Q: What does DFT (r2SCAN) give for Ruddlesden-Popper Sr₂MnO₄ (ε_biax = +2.4% in the (100) plane, all other strains zero) (remark: not the ground state)?
A: The total magnetic moment per atom is 0.43 μB/atom.

Task: estimate the DFT (LDA) result for TiCo2Ga (Fm-3m) (+4.5% biaxial strain in the (001) plane, other dimensions held).
Answer: total magnetic moment per atom 0.19 μB/atom
Measurements on unstrained TiCo2Ga (L2_1, Fm-3m) find a saturation moment per atom of 0.205 μB.